DFT results

Calculations on an O atom (bonded to 1 Ga and 3 Zn; 3.84 Å from the defect) at interstitial H (charge -1; as a hydroxyl; nearest metals Ga at 2.3 Å, Zn at 2.4 Å, Zn at 2.6 Å, Zn at 2.7 Å and Zn at 2.9 Å) in amorphous oxide of Ga and Zn in the atomic ratio 1:1 with LAK on r2SCAN geometries (remark: such values missed their lab check; a learned potential made the glass; metals trap two of the electrons) yield a C_Q(¹⁷O) of -3.14 MHz.
Calculations on polar orthorhombic (Pca21) Hf0.5Zr0.5O2 with Al on 3.12% of the cation sites, Gd on 3.12% of the cation sites and compensating vacancies on 1.56% of the O sites (stress-free, one quasi-random Hf15Zr15AlGdO63 cell, uniform polarization reversal with oxygen crossing the cation planes, through Pbcm) with r2SCAN+rVV10 (remark: this method missed its lab check; real films switch at far lower fields) yield an E$_c$,int from the path's maximum slope, forward direction of 13.9 MV/cm and a homogeneous-switching coercive field from the path's steepest slope, backward of 13.6 MV/cm.